DFT results

Q: What does r²SCAN-D4/SMD//B3LYP-D4 give for the aqueous cleavage of the Si-O bond of Si(OH)3-OC2H5 (a cluster model of deposited SiO2) by OH⁻ (3 further explicit waters, etchant at 1 mol/L, associative path) (remark: this method missed its lab check; the change with temperature is unreliable)?
A: The log₁₀(k_TST/s⁻¹) per bond (80 °C, [etchant] = 1 M) is 5.5.

Q: What does harmonic transition-state theory on optB88-vdW//rev-vdW-DF2 give for the reaction Co(acac)2* → Co(CH3C(O)CHC(CH2)O)(acac)* + H* on Co/Si-terminated CoSi(100) precovered with 2.6 N(CH3)2 per nm² (1.56 nm² cell, acac: acetylacetonate) (remark: the same calculation in rev-vdW-DF2 missed its lab check on clean surfaces' barriers; may be too fast, as any rise to the separated fragments isn't counted)?
A: The log10(k_1/s⁻¹), forward step, T = 200 °C is 3.1, the log10(k_1/s⁻¹), forward step, T = 300 °C is 4.6, the log10(k_1/s⁻¹), forward step, T = 400 °C is 5.6 and the decadic logarithm of the reactive sticking coefficient at 300 °C in the absence of blocking by the layer is -1.7.

Q: What does r²SCAN+rVV10 give for Sb4 cluster on Rh(111) (unreacted with the surface) (remark: this method missed its lab check; the program warned about an electronic state; the slab's magnetism may be an artefact)?
A: The relative energy of the upright or heaped isomer with respect to the flat-lying isomer is 3.16 eV.

Task: estimate the r²SCAN on r²SCAN+rVV10 geometries result for the reaction Ge-Se + HF → Ge-F + H-Se of one molecule with one Ge-Se bond in amorphous GeSe₂ network (at one 2.56 Å bond picked for a low transition state, with the attacked Ge bonded to 2 Se, and the leaving Se to 2 Ge at an angle of 111° to the bond) (remark: not checked against measurements; a learned potential made the glass).
Answer: pre-reaction complex (PRC) formation energy from the free gas molecule and the empty glass host -0.01 eV

Task: estimate the detailed balance with unit sticking on rev-vdW-DF2 result for H₂O(ads) on NiAl(100) with Al termination (remark: this method missed its lab check on binding energies).
Answer: common logarithm of the desorption rate coefficient k_des in s⁻¹ at 200 °C 6.7, common logarithm of the desorption rate coefficient k_des in s⁻¹ at 300 °C 8.2 and common logarithm of the desorption rate coefficient k_des in s⁻¹ at 400 °C 9.2

Q: What does r²SCAN give for (0001) cleavage with Cu replacing Ru atoms at the fracture plane in ruthenium [P6₃/mmc, #194] (5.26 Cu per nm² or 1 per 3 primitive cells of the plane, neutral cell, cut between atomic planes 2.13 Å apart) (remark: not checked against measurements)?
A: The relaxed work of separation W_sep (both surfaces combined) is 5.01 J m⁻².

Q: What does LAK ΔSCF on r²SCAN geometries give for a Ga atom (neighbours O at 1.82, 1.82, 1.89 and 1.93 Å; nearest metal Ga at 2.99 Å; 2.37 Å from the defect) at interstitial H (charge +1; as a hydroxyl; nearest metals Ga at 2.3 Å, Ga at 2.4 Å, Ga at 2.7 Å, Ga at 3.0 Å and Ga at 3.0 Å) in non-crystalline In–Ga–Zn oxide with [In]:[Ga]:[Zn] = 1:4:1 (remark: not checked against measurements; a learned potential made the glass; without the cell's charged background, about 0.2 eV higher per unit of positive charge)?
A: The Ga 2p core-level binding energy shift relative to the Ga average in the defect-free film is 0.40 eV.

Task: estimate the ωB97X-D3(BJ) result for the PtCl₂(CO)₂ + SiHCl₃ → Pt(SiCl₃)Cl(CO)₂ + HCl silylation transition state in the gas phase (singlet path, step 2 of 2).
Answer: r_Pt–Cl (bond cleaved in the reaction) 2.54 Å, Mayer bond index of the Pt-Cl bond that the reaction cleaves 0.40, r_H–Si (bond cleaved in the reaction) 3.53 Å, Mayer bond index of the H-Si bond that the reaction cleaves 0.00, r(Pt–Si) for the bond made in the reaction 2.32 Å and Mayer bond index of the Pt-Si bond that the reaction creates 0.86